Simulation summary

DFT-HSE06 gives interstitial O near the interface of amorphous Al2O3 on amorphous In3GaZn2O8 (3.4 Å into the amorphous In3GaZn2O8 from interface 2, bonded to 1 In + 1 O + 1 Zn at charge 0, bonded to 1 In + 2 Zn at charge -2) (remark: one site in one model; a metastable level; the glass itself may hold the carrier; the defect moves or rebonds away from this site; not converged with the cell's size; its depth differs with its charge; this method missed its lab check) a transition level above valence band of amorphous In3GaZn2O8 (-1/-2) of 0.78 eV, a transition level below conduction band of amorphous In3GaZn2O8 (-1/-2) of 1.48 eV, a transition level above valence band of amorphous Al2O3 (-1/-2) of 1.27 eV and a transition level below conduction band of amorphous Al2O3 (-1/-2) of 4.17 eV.

DFT-HSE06 predicts that N substituting for O near the a-HfO2/a-In3GaZn2O8 interface (a-In3GaZn2O8 side, 6.4 Å from interface 1, local coordination 1 Ga + 2 In + 1 Zn) (remark: one site in one model; the glass itself may hold the carrier; includes a wider rearrangement of the stack; this method missed its lab check) has a transition level above valence band of amorphous In3GaZn2O8 (+2/-1) of 1.87 eV, a transition level below conduction band of amorphous In3GaZn2O8 (+2/-1) of 0.39 eV, a transition level above valence band of amorphous HfO2 (+2/-1) of 2.03 eV and a transition level below conduction band of amorphous HfO2 (+2/-1) of 3.53 eV.